Calculated properties

With RPBE, we obtain for an O vacancy near the interface of SiO2 on Si(001) (5.9 Å into the amorphous SiO2 from interface 1, total charge 0, reaction: Si-Si + HCl → Si-Cl + H-Si) (remark: one path at one site in one model; may include a change elsewhere in the stack; not checked against measurements) an E$_{IS}$ − E(site⁰) − E(HCl, gas) of 1.21 eV, a transition-state energy relative to the isolated neutral site and gas-phase HCl of 3.26 eV and a relative energy of the final state (zero: separated neutral site and HCl gas molecule) of 1.86 eV.

Calculations on a regular Al-Sn bond near the interface of amorphous Al2O3 on SnO(001) (0.7 Å into the SnO from interface 1, total charge 0, reaction: Al-Sn + HCl → Al-Cl + H-Sn) with HISS (remark: one path at one site in one model; not checked against measurements) yield an E$_{IS}$ − E(site⁰) − E(HCl, gas) of 0.35 eV, a transition-state energy relative to the isolated neutral site and gas-phase HCl of 1.61 eV and a relative energy of the final state (zero: separated neutral site and HCl gas molecule) of 0.76 eV.